Computed values

According to hybrid DFT (HSE06), ruthenium dioxide (No. 136) (ε_biax = -0.75% in the (001) plane) has a density of states N(E) averaged over approximately E_F ± 0.2 eV of 0.178 states/eV per atom, a strain energy per atom of 1.817 meV/atom and a mean in-plane normal stress in the tension-positive convention of -3.805 GPa.